First-principles data

Task: estimate the rev-vdW-DF2 result for an ordered monolayer of the phosphonic acid C6H2F5O3P (R-PO(OH)2 → RPO3H* + H*, R = pentafluorophenyl, H* on a surface anion) on clean AlN(101̄0) surface (3.24 molecules per nm², 2 per cell) (remark: this kind of calculation missed its lab check; such tilts were far too large; protons moved, so the layer isn't quite the equation's product).
Answer: average cant angle of the tails, measured from the surface normal 37 deg

Task: estimate the rev-vdW-DF2 result for an ordered monolayer of the amine C4H11N (R-NH2 → RNH2*, R = butyl) on clean RuO₂(110) surface (5.1 molecules per nm², 2 per cell) (remark: this kind of calculation missed its lab check; r2SCAN+rVV10's magnetism here may be an artefact; such tilts were far too large; without spin, though the layer may be magnetic).
Answer: average cant angle of the tails, measured from the surface normal 17.5 deg